Calculated properties

Bi2Ba6K3SbO3 (space group C2/m) by DFT (PBEsol) => formation energy -1.52 eV/atom
Sc6Ru3Zn3BC2 (space group C2/m) by DFT (PBEsol) => formation energy -0.42 eV/atom
Cs3PSeS2 (space group Cc) by PET-MAD-S 1.6 (machine-learned potential) => formation energy -1.11 eV/atom
C6H12N2O4Sn (space group C2/c) by rVV10 => formation energy -0.51 eV/atom
ordered Mg0.2Cd0.8Se (space group I-4) by DFT (PBEsol) => formation energy -0.69 eV/atom
Al6Ir3Co3Ta4 (space group C2) by PET-OMat-S (machine-learned potential) => formation energy -0.36 eV/atom
Mo5Hf (space group Cmmm) by PET-OMat-S (machine-learned potential) => formation energy -0.05 eV/atom
Ag5Te2Cl (space group C2/m) by r2SCAN meta-GGA => formation energy -0.18 eV/atom